formula & symmetry & system & method & remark & result \\
\hline
wurtzite ZnO & P63mc & N on O's site, charge +1, spin 1, about C1 symmetry, nucleus: Zn with 3 O at 1.93 to 1.96 Å and 1 N at 2.01 Å, 2.01 Å from the atom with the most spin, mean of 2 alike & DD-PBE0 on HSE06 geometries & this charge is never the stable one; the sign means little, as η is near 1 & C$_{Q}$(⁶⁷Zn) 10.9 MHz \\
InGaZnO$_{4}$ & P2/m & defect pair of Sn on the In site and a Ga vacancy, Ga and Zn ordered in rows, charge -1, spin 1/2, on the In site with 6 O at a mean 2.19 Å, about C1 symmetry, nucleus: Zn with 4 O at 1.95 to 2.01 Å, 1.98 Å from the atom with the most spin & HSE06 hybrid DFT & the sign means little, as η is near 1 & C$_{Q}$(⁶⁷Zn) -11.2 MHz; nuclear quadrupole coupling asymmetry η 0.98 \\